DFT results

compound  case  method  remark  ΔΔE_ads vs. clean surface (positive = weaker binding) [eV]
IrCl3 on NH-precovered Ir(111) (7.8 NH/nm²)  lateral cell area: 1.03 nm²  r²SCAN+rVV10//rev-vdW-DF2  the same calculation in rev-vdW-DF2 missed its lab check on clean surfaces; the layer rearranges into a higher form than its reference, and a lower one may exist; an adsorbed state may be short-lived; it may split as it lands; the layer has a lower arrangement that the search missed  0.49
RuCl4 on Ru(0001) with 13.8 preadsorbed Al atoms per nm²  lateral cell area: 1.02 nm²  RPBE//rev-vdW-DF2  the same calculation in rev-vdW-DF2 missed its lab check on clean surfaces; it may split as it lands  -0.27
H2O2 on CH2CHCH2-precovered Rh(111) (3.0 CH2CHCH2/nm²)  lateral cell area: 1.01 nm²  r²SCAN+rVV10//rev-vdW-DF2  the same calculation in rev-vdW-DF2 missed its lab check on clean surfaces; an adsorbed state may be short-lived; the slab's lower magnetic state isn't used  0.03
MoO2F2 on CH3-precovered Mo(110) (7.1 CH3/nm²)  lateral cell area: 1.12 nm²  r²SCAN+rVV10//rev-vdW-DF2  the same calculation in rev-vdW-DF2 missed its lab check on clean surfaces; it may split as it lands  0.96